First-principles data

ordered In0.25Sc0.75N (space group Pmm2, No. 25), manganese on the scandium site (Mn(Sc)) (site 3 of 3), under +2% of biaxial strain in the (001) plane ({10-10} on the underlying hexagonal axes), 1 in 12
functional: DFT (PBE)
substitution energy: 3.79 eV

ordered In0.8Ga0.2As(11-20) (space group R3m, No. 160), 6.4 Å film
functional: r2SCAN meta-GGA
remark: doubtful: it includes the strain energy of another functional's geometry
E_surf: 0.61 J m⁻²

BAlP2(11-20) (space group R3m, No. 160), 3.5 Å film
functional: PBE+D3
CBM depth below vacuum: 4.08 eV

Rb2LiRhCl6 (space group P-3m1), (10-10) surface, 17.9 Å film
functional: BLYP
remark: doubtful: it includes the strain energy of another functional's geometry
E_surf: 0.03 J m⁻²